[r2SCAN] Co₅Zn (No. 189): principal component of the electric field gradient at the zinc site = -0.33 ×10²¹ V/m², asymmetry parameter of the electric field gradient at Zn = 0.00, magnitude of C_Q(Zn) = 0.959 MHz, highest pure quadrupole resonance frequency of zinc = 0.288 MHz
[r2SCAN+rVV10] KAgTiBr₆ (No. 163): valence-band hole effective mass within the ab plane = 5.6 m0, hole effective mass along c = 18 m0
[r2SCAN+rVV10] CsTl₆Bi₂ (No. 123): minimum Bi–Bi interatomic distance = 3.10 Å, first-neighbor distance r(Tl–Bi) = 3.25 Å, minimum Tl–Tl interatomic distance = 3.37 Å, first-neighbor distance r(Cs–Bi) = 4.06 Å
[r2SCAN+rVV10] MnC₆H₂O₄N₂·2H₂O (No. 2): conduction-band effective mass at 15° from the a axis = 1.1 m0, effective mass of electrons at an angle of 20° to [111] = 3.2 m0, effective mass of electrons at an angle of 7° to [01−1] = 4.4 m0
[r2SCAN+U] MgCrSF5 (P1): first-neighbor distance r(Cr–F) = 1.83 Å, first-neighbor distance r(Mg–F) = 1.86 Å, minimum S–S interatomic distance = 1.89 Å
[r2SCAN+rVV10] (N₂)(AsF₅) (No. 1): effective hole mass 15° away from the [10−1] direction = 12 m0, effective hole mass 19° away from the [101] direction = 44 m0
[r2SCAN shifted to the HSE06 gap + SOC] PbAl₄O₇ (No. 31): static refractive index n(0) = 1.74, optical permittivity ε_opt = 3.03, index of refraction at 589 nm = 1.77, static electronic birefringence = 0.021, 589 nm birefringence = 0.024, V_d = 35
[r2SCAN] YCoSn3 (I4mm): average partial charge on yttrium by Bader partitioning = 1.65 e, average partial charge on cobalt by Bader partitioning = -0.66 e, average partial charge on tin by Bader partitioning = -0.33 e
[r2SCAN] TlGdW₂O₈ (No. 15): energy separation to the next valence band of the same spin = 0.08 eV
[r2SCAN+rVV10] Tl₂MgSnSe₄ (No. 121): DOS effective mass m_d* of the conduction band = 0.39 m0, effective conduction band density of states (300 K) = 6.2e+18 per cm³, ΔE to next CB = 1.21 eV, hole effective mass m_p* = 0.50 m0, density-of-states mass m_d* for holes = 0.70 m0, effective density of states for holes at T = 300 K = 1.5e+19 per cm³
[r2SCAN] U₂Mn₃Si₅ (No. 128): occupation n_3p per Si atom = 2.7, Si 3p-band center vs. E_F (occupied states) = -3.83 eV
[r2SCAN+rVV10 shifted to the HSE06 gap] Al₂Te₂BrCl (No. 8): lowest photon energy with direct absorption coefficient α_dir ≥ 1 μm⁻¹ = 3.64 eV, calculated excess of the optical onset over the energy gap = 0.72 eV, lowest photon energy with direct absorption coefficient α_dir ≥ 10 μm⁻¹ = 3.97 eV, linear absorption coefficient (direct transitions, 589 nm) = 0.00 per μm, ideal solar cell efficiency for a 0.5 μm thick absorber with direct absorption only = 1.1 %